DFT results

r2SCAN meta-GGA gives an O atom (bonded to 2 In, 1 Ga and 1 Zn; 2.37 Å from the defect) at an O vacancy (charge +2; the missing O was bonded to 3 Ga and 1 Zn; nearest metals Ga at 2.1 Å, Zn at 2.3 Å, Ga at 2.4 Å, Ga at 2.4 Å and Ga at 3.1 Å) in underdense amorphous InGaZnO4 of density 5.53 g/cm³ (remark: not checked against measurements; a learned potential made the glass; without the cell's charged background, about 0.2 eV higher per unit of positive charge; with the core hole its sign may differ) an initial-state O 1s binding-energy shift (relative to its element's mean in the defect-free film) of 0.32 eV and an initial-state O 1s binding-energy shift (relative to the same atom without the defect) of 0.72 eV.
r2SCAN meta-GGA gives an O atom (neighbours Zn at 1.88 Å (which has 3 O), Zn at 2.09 Å (4 O), In at 2.13 Å (5 O), In at 2.26 Å (6 O); 2.23 Å from the defect) at an O vacancy (charge +2; the missing O was bonded to 1 Ga and 2 Zn; nearest metals Zn at 1.9 Å, Zn at 2.1 Å, Ga at 2.6 Å, Ga at 3.1 Å and Zn at 3.2 Å) in amorphous multicomponent oxide with In, Ga and Zn cations in a mole ratio of 1:1:2 (remark: not checked against measurements; a learned potential made the glass; without the cell's charged background, about 0.2 eV higher per unit of positive charge; with the core hole its sign may differ) an initial-state O 1s binding-energy shift (relative to its element's mean in the defect-free film) of 0.29 eV and an initial-state O 1s binding-energy shift (relative to the same atom without the defect) of 0.94 eV.
r2SCAN meta-GGA gives an O atom (bonded to 4 In; 3.55 Å from the defect) at an O vacancy (charge +2; the missing O was bonded to 3 In; nearest metals In at 1.7 Å, In at 2.3 Å, In at 2.4 Å, In at 3.1 Å and In at 3.3 Å) in amorphous multicomponent oxide with In, Ga and Zn cations in a mole ratio of 10:1:1 (remark: not checked against measurements; a learned potential made the glass; includes a lasting rearrangement of the glass; without the cell's charged background, about 0.2 eV higher per unit of positive charge; with the core hole its sign may differ) an initial-state O 1s binding-energy shift (relative to its element's mean in the defect-free film) of 0.14 eV and an initial-state O 1s binding-energy shift (relative to the same atom without the defect) of 0.01 eV.
r2SCAN meta-GGA gives an O atom (bonded to 4 Zn; 3.26 Å from the defect) at an O vacancy holding one H (charge +1; as H on metal; the missing O was bonded to 4 Zn; nearest metals Zn at 1.8 Å, Zn at 1.9 Å, Zn at 1.9 Å, Zn at 2.7 Å and Ga at 3.8 Å) in amorphous ternary oxide containing gallium and zinc in a mole ratio of 1 to 5 (remark: not checked against measurements; a learned potential made the glass; without the cell's charged background, about 0.2 eV higher per unit of positive charge; with the core hole its sign may differ) an initial-state O 1s binding-energy shift (relative to its element's mean in the defect-free film) of 0.18 eV and an initial-state O 1s binding-energy shift (relative to the same atom without the defect) of 0.17 eV.
r2SCAN meta-GGA predicts that an O atom (bonded to 2 In, 1 Ga and 1 Zn; 2.78 Å from the defect) at an O vacancy holding one H (charge +1; as H on metal; the missing O was bonded to 2 In, 1 Ga and 1 Zn; nearest metals In at 2.1 Å, Ga at 2.1 Å, In at 2.2 Å, Zn at 2.4 Å and Zn at 3.4 Å) in amorphous multicomponent oxide with In, Ga and Zn cations in a mole ratio of 4:1:1 (remark: not checked against measurements; a learned potential made the glass; without the cell's charged background, about 0.2 eV higher per unit of positive charge; with the core hole its sign may differ) has an initial-state O 1s binding-energy shift (relative to its element's mean in the defect-free film) of 1.12 eV and an initial-state O 1s binding-energy shift (relative to the same atom without the defect) of 0.60 eV.
r2SCAN meta-GGA predicts that an O atom (bonded to 4 In; 3.30 Å from the defect) at interstitial H (charge -1; as H on metal; nearest metals In at 1.9 Å, In at 2.0 Å, In at 2.8 Å, In at 2.8 Å and In at 3.1 Å) in amorphous In2O3 (remark: not checked against measurements; a learned potential made the glass; usually not the lowest form at this charge; includes a lasting rearrangement of the glass; without the cell's charged background, about 0.2 eV higher per unit of positive charge; with the core hole its sign may differ) has an initial-state O 1s binding-energy shift (relative to its element's mean in the defect-free film) of 0.40 eV and an initial-state O 1s binding-energy shift (relative to the same atom without the defect) of -0.17 eV.
r2SCAN meta-GGA gives an O atom (bonded to 2 In and 2 Zn; 3.06 Å from the defect) at an O vacancy (charge +2; the missing O was bonded to 1 In and 3 Zn; nearest metals In at 1.6 Å, Zn at 2.5 Å, Zn at 2.5 Å, Zn at 2.7 Å and Ga at 3.0 Å) in amorphous multicomponent oxide with In, Ga and Zn cations in a mole ratio of 1:1:4 (remark: not checked against measurements; a learned potential made the glass; without the cell's charged background, about 0.2 eV higher per unit of positive charge; with the core hole its sign may differ) an initial-state O 1s binding-energy shift (relative to its element's mean in the defect-free film) of 0.18 eV and an initial-state O 1s binding-energy shift (relative to the same atom without the defect) of 0.15 eV.
r2SCAN meta-GGA gives an O atom (bonded to 2 In and 1 Ga; 3.74 Å from the defect) at interstitial H (charge -1; as a hydroxyl; nearest metals Ga at 2.3 Å, Zn at 2.5 Å, In at 2.7 Å, In at 2.8 Å and Zn at 2.8 Å) in amorphous multicomponent oxide with In, Ga and Zn cations in a mole ratio of 2:1:1 (remark: not checked against measurements; a learned potential made the glass; it may ionize in a larger cell; metals trap two of the electrons, and in HSE06 such forms are almost never as stable as charge +1; includes a lasting rearrangement of the glass; without the cell's charged background, about 0.2 eV higher per unit of positive charge; with the core hole its sign may differ) an initial-state O 1s binding-energy shift (relative to its element's mean in the defect-free film) of 0.26 eV and an initial-state O 1s binding-energy shift (relative to the same atom without the defect) of 0.27 eV.
r2SCAN meta-GGA gives an O atom (bonded to 1 In and 3 Zn; 3.88 Å from the defect) at an O vacancy holding two H (charge +2; as one H on metal and a hydroxyl; the missing O was bonded to 3 In and 1 Zn; nearest metals Zn at 2.1 Å, In at 2.1 Å, In at 2.2 Å, In at 2.7 Å and Zn at 2.8 Å) in amorphous ternary oxide containing indium and zinc in a mole ratio of 1 to 3 (remark: not checked against measurements; a learned potential made the glass; without the cell's charged background, about 0.2 eV higher per unit of positive charge; with the core hole its sign may differ) an initial-state O 1s binding-energy shift (relative to its element's mean in the defect-free film) of 0.42 eV and an initial-state O 1s binding-energy shift (relative to the same atom without the defect) of 0.00 eV.
r2SCAN meta-GGA predicts that an O atom (bonded to 1 In and 3 Zn; 3.41 Å from the defect) at interstitial H (charge -1; as H on metal; nearest metals Zn at 1.8 Å, In at 1.9 Å, Zn at 2.0 Å, Zn at 3.0 Å and In at 3.1 Å) in amorphous ternary oxide containing indium and zinc in a mole ratio of 1 to 1 (remark: not checked against measurements; a learned potential made the glass; it may ionize in a larger cell; usually not the lowest form at this charge; without the cell's charged background, about 0.2 eV higher per unit of positive charge; with the core hole its sign may differ) has an initial-state O 1s binding-energy shift (relative to its element's mean in the defect-free film) of 0.00 eV and an initial-state O 1s binding-energy shift (relative to the same atom without the defect) of 0.07 eV.
r2SCAN meta-GGA gives an O atom (bonded to 1 In, 1 Ga and 2 Zn; 2.54 Å from the defect) at an O vacancy holding one H (charge +1; as H on metal; the missing O was bonded to 1 In and 3 Zn; nearest metals Zn at 2.0 Å, Zn at 2.1 Å, Zn at 2.4 Å, In at 2.5 Å and In at 3.0 Å) in amorphous In-Ga-Zn oxide (In:Ga:Zn = 3:1:1) (remark: not checked against measurements; a learned potential made the glass; without the cell's charged background, about 0.2 eV higher per unit of positive charge; with the core hole its sign may differ) an initial-state O 1s binding-energy shift (relative to its element's mean in the defect-free film) of 0.12 eV and an initial-state O 1s binding-energy shift (relative to the same atom without the defect) of 0.34 eV.
r2SCAN meta-GGA predicts that an O atom (bonded to 3 In and 1 Zn; 3.33 Å from the defect) at interstitial H (charge -1; as a hydroxyl; nearest metals Ga at 2.4 Å, Zn at 2.6 Å, Zn at 2.8 Å, In at 2.9 Å and Ga at 3.0 Å) in amorphous multicomponent oxide with In, Ga and Zn cations in a mole ratio of 4:2:3 (remark: not checked against measurements; a learned potential made the glass; metals trap two of the electrons, and in HSE06 such forms are almost never as stable as charge +1; without the cell's charged background, about 0.2 eV higher per unit of positive charge; with the core hole its sign may differ) has an initial-state O 1s binding-energy shift (relative to its element's mean in the defect-free film) of -0.49 eV and an initial-state O 1s binding-energy shift (relative to the same atom without the defect) of 0.00 eV.